Computed values

With CCSD(T)//PBE0-D3(BJ), we obtain for the gas-phase reaction GaH2Me → GaH + CH4 (remark: not checked against measurements) an enthalpy change of the reaction at 298 K of 41.4 kJ mol⁻¹. With RPBE//PBE0-D3(BJ), we obtain for the gas-phase reaction Ni(iPr-dad)2 → Ni(iPr-dad) + iPr-dad (iPr-dad: 1,4-diisopropyl-1,4-diazabutadiene) (remark: not checked against measurements; a ground state's spin is unsure) a molar reaction enthalpy at 298 K of 169.9 kJ mol⁻¹. With CCSD(T)//ωB97X-D3(BJ), we obtain for the gas-phase abstraction MoO2Br2 + H → MoO2Br + HBr (remark: the same calculation in ωB97M-V missed its lab check on transition metals' reaction enthalpies) a ΔH of reaction at 298 K of -14.7 kJ mol⁻¹. With CCSD(T)//ωB97X-D3(BJ), we obtain for the gas-phase addition RuO4 + NH3 → RuO2(NH2O)(OH) (remark: not checked against measurements) a ΔH of reaction at 298 K of 14.1 kJ mol⁻¹. Calculations on the gas-phase reaction Se(NEt2)2 + NH3 → Se(NH2)(NEt2) + HNEt2 with PBE0-D3(BJ) (remark: not checked against measurements) yield an enthalpy change of the reaction at 298 K of 8.9 kJ mol⁻¹ and a molar reaction entropy Δ_rS_m at 298 K and 1 bar of 36 J/(mol K). With r²SCAN-D4//PBE0-D3(BJ), we obtain for the gas-phase reaction Ni(CH2CHCH2)2 → Ni(CH2CHCH2) + CH2CHCH2 (remark: not checked against measurements) a molar reaction enthalpy at 298 K of 353.6 kJ mol⁻¹. With ωB97M-V//PBE0-D3(BJ), we obtain for the gas-phase reaction Ni(EtCp)2 + NH3 → Ni(EtCp)(NH2) + EtCpH (remark: not checked against measurements) an enthalpy change of the reaction at 298 K of 122.9 kJ mol⁻¹, a ΔG (298 K, 1 bar) of 108 kJ mol⁻¹, a ΔG (500 K, 1 bar) of 96 kJ mol⁻¹ and a ΔG (700 K, 1 bar) of 84 kJ mol⁻¹. With ωB97M-V//ωB97X-D3(BJ), we obtain for the gas-phase reaction MoO2Br2 + SiH(NH2)3 → MoH(O)2Br + SiBr(NH2)3 (second reactant: a molecular model of a hydride on nitride; surface modeled: silicon nitride) (remark: not checked against measurements) a ΔH of reaction at 298 K of 14.3 kJ mol⁻¹, a ΔG_rxn (100 °C, 1 bar) of 10.3 kJ mol⁻¹, a ΔG_rxn (200 °C, 1 bar) of 9.0 kJ mol⁻¹, a ΔG_rxn (300 °C, 1 bar) of 7.6 kJ mol⁻¹ and a ΔG_rxn (400 °C, 1 bar) of 6.1 kJ mol⁻¹.